{"formula": "interstitial N in the Ru(101̄0) subsurface", "case": "most stable subsurface site within 2.15 Å of the surface, 1.4 N per nm²", "xc": "rev-vdW-DF2", "maximum atomic displacement d_max in the host [Å]": 0.90, "host-lattice strain energy [eV]": 1.80}